DFT results

- ZrO2 (space group P42/nmc): CHGNet 0.3.0 (machine-learned potential) lowest zone-centre optic mode frequency (negative when imaginary) -86.84 cm^-1